A neutral missing tin atom (v_Sn) in a sheet of MnSnS4 (manganese tin sulfide) (36-atom supercell) was studied in r2SCAN, where its calculated widest gap near the Fermi level equals 0.443 eV and its calculated gap between filled and empty levels equals 0.443 eV. ordered Cs0.875Na0.125Te in Cm was studied in PET-OMat-S+D3(BJ) (machine-learned potential), where its volume equals 42.6 Å³/atom. Within r2SCAN+SOC, a neutral missing zirconium atom (v_Zr) in intermetallic YZr2Ga9 in P4/mmm (24-atom supercell) (remark: doubtful) is found to have a density of states within about 0.4 eV of the Fermi level of 0.350 states/eV per atom. ordered Nb2W2.5Mo0.5 in P4/mmm was studied in HLE17, where its density of states within about 0.4 eV of the Fermi level equals 0.610 states/eV per atom.